{"compound": "t-HfO2:Y (P42/nmc) with 12.5% Y on the cation sublattice and 3.12% charge-compensating V_O on the O sublattice", "system": "in-plane lattice fixed to the polar phase's (001) plane at +2% biaxial strain, most stable orientation of this phase, one Hf28Y4O62 special quasirandom structure", "method": "DFT (LDA)", "remark": "not checked against measurements; the tetragonal cell is distorted, and is tetragonal only on average", "mean optical permittivity": 4.91}
{"compound": "polar orthorhombic (Pca21) ZrO2 with Ca on 3.12% of the cation sites and W on 3.12% of the cation sites", "system": "stress-free, one quasi-random Zr30CaWO64 cell", "method": "r2SCAN+rVV10", "remark": "not checked against measurements", "mean optical permittivity": 5.08}
{"compound": "polar o-ZrO2 with 6.25% of the cations replaced by Nd and 1.56% of the O sites left vacant as compensation", "system": "(111) film, -2% biaxial strain, one Zr30Nd2O63 SQS", "method": "DFT (r2SCAN)", "remark": "not checked against measurements", "mean optical permittivity": 4.97}
{"compound": "monoclinic P21/c HfO2 co-doped with Sr (3.12%) and Nb (6.25%) on the cation sublattice", "system": "σ = 0, single SQS configuration, Hf29Nb2SrO64", "method": "DFT (LDA)", "remark": "not checked against measurements", "mean optical permittivity": 5.10}
{"compound": "monoclinic Hf0.75Zr0.25O2, space group P21/c, doped with gadolinium (12.5% of cation sites) and containing 3.12% compensating oxygen vacancies", "system": "σ = 0, single SQS configuration, Hf21Zr7Gd4O62", "method": "hybrid DFT (HSE06)", "remark": "not checked against measurements", "mean optical permittivity": 4.23}
{"compound": "t-Hf0.5Zr0.5O2:Ba (P42/nmc) with 6.25% Ba on the cation sublattice and 3.12% charge-compensating V_O on the O sublattice", "system": "in-plane lattice fixed to the polar phase's (001) plane at 0% biaxial strain, most stable orientation of this phase, one Hf15Zr15Ba2O62 special quasirandom structure", "method": "r2SCAN+rVV10", "remark": "not checked against measurements; the tetragonal cell is distorted, and is tetragonal only on average", "mean optical permittivity": 4.82}
{"compound": "polar orthorhombic (Pca21) HfO2 with Sc on 9.38% of the cation sites and V on 9.38% of the cation sites", "system": "stress-free, one quasi-random Hf26Sc3V3O64 cell", "method": "hybrid DFT (HSE06)", "remark": "not checked against measurements", "mean optical permittivity": 4.58}
{"compound": "Ca,Ta-codoped polar orthorhombic HfO2 (Pca2₁) with 6.25% Ca and 12.5% Ta on the cation sites", "system": "σ = 0, single SQS configuration, Hf26Ta4Ca2O64", "method": "DFT (LDA)", "remark": "not checked against measurements", "mean optical permittivity": 5.23}
{"compound": "polar o-HfO2 with 6.25% of the cations replaced by Ag and 4.69% of the O sites left vacant as compensation", "system": "σ = 0, single SQS configuration, Hf30Ag2O61", "method": "r2SCAN+rVV10", "remark": "not checked against measurements", "mean optical permittivity": 4.72}
{"compound": "P42/nmc tetragonal ZrO2 containing 3.12% strontium and 6.25% niobium on the metal sites", "system": "σ = 0, single SQS configuration, Zr29Nb2SrO64", "method": "DFT (r2SCAN)", "remark": "not checked against measurements", "mean optical permittivity": 5.10}
{"compound": "tetragonal P42/nmc phase of HfO2 in which lanthanum replaces 6.25% of the cations, filling consecutive cation planes normal to the polar phase's b axis one at a time, and 1.56% of the oxygen atoms are removed for charge balance", "system": "supercell of Hf30La2O63, σ_ij = 0 for all components", "method": "hybrid DFT (HSE06)", "remark": "not checked against measurements; the tetragonal cell is distorted, and is tetragonal only on average", "mean optical permittivity": 4.41}
{"compound": "polar orthorhombic (space group No. 29) Hf0.5Zr0.5O2 co-substituted with Al (3.12% of cation sites) and Gd (3.12% of cation sites) plus compensating O-site vacancies (1.56% of O sites)", "system": "σ = 0, single SQS configuration, Hf15Zr15AlGdO63", "method": "hybrid DFT (HSE06)", "remark": "not checked against measurements", "mean optical permittivity": 4.45}
{"compound": "Y/H co-substituted polar orthorhombic ZrO2, Y at 6.25% of the cation sublattice and H at 3.12% of the anion sublattice", "system": "σ = 0, single SQS configuration, Zr30Y2O62H2", "method": "hybrid DFT (HSE06)", "remark": "not checked against measurements", "mean optical permittivity": 4.65}
{"compound": "O-deficient, C-doped tetragonal Hf0.5Zr0.5O2 (P42/nmc) with 3.12% C on anion sites and 3.12% compensating vacancies on O sites", "system": "σ = 0, single SQS configuration, Hf16Zr16C2O60", "method": "DFT (LDA)", "remark": "not checked against measurements", "mean optical permittivity": 5.71}
{"compound": "tetragonal (P42/nmc) ZrO2 with Tm on 6.25% of the cation sites and compensating vacancies on 1.56% of the O sites", "system": "stress-free, one quasi-random Zr30Tm2O63 cell", "method": "DFT-PBEsol", "remark": "not checked against measurements", "mean optical permittivity": 5.51}
{"compound": "monoclinic P21/c HfO2 co-doped with Mg (6.25%) and Mo (6.25%) on the cation sublattice", "system": "σ = 0, single SQS configuration, Hf28Mg2Mo2O64", "method": "DFT (r2SCAN)", "remark": "not checked against measurements", "mean optical permittivity": 4.76}